First-principles data

TcMgC₂ (space group R3̄m) by revTPSS => magnetic moment 0.00 μB per atom
VCaO₃ (space group P2₁/c) by r²SCAN+U, with HSE06's ε∞ => static dielectric constant ε_0 59.6